| compound | symmetry | method | remark | result |
|---|---|---|---|---|
| Ta7 Te12 | C2/m | r²SCAN+rVV10 | - | plasma frequency 2.10 eV; Fermi velocity vF (rms) 3.19 ×10⁵ m/s; resistivity–mean free path product (ρλ) 36.6 ×10⁻¹⁶ Ω m²; lowest plasma frequency ωp 1.14 eV; largest principal value of ωp 2.44 eV; resistivity scaling figure of merit ρλ for the best axis 26.6 ×10⁻¹⁶ Ω m² |
| C3 O1 S3 Y8 | R3̄m | r²SCAN | metallic, and in good metals electrons carry most of the heat | B/G 1.42; longitudinal speed of sound 6.47 km s⁻¹; speed of sound (transverse waves) 3.90 km s⁻¹; average speed of sound 4.31 km s⁻¹; Debye temperature θD 477 K; κL,min 1.1 W m⁻¹ K⁻¹ |
| HfZr8 | P6/mmm | r²SCAN | - | Fermi-level density of states g(EF) in the presence of SOC 0.79 per eV per atom; atomization energy per atom with SOC 5.65 eV atom⁻¹ |
| Ge1 Sc2 Zn3 | Fmmm | r²SCAN | - | density of states at the Fermi level 0.46 per eV per atom |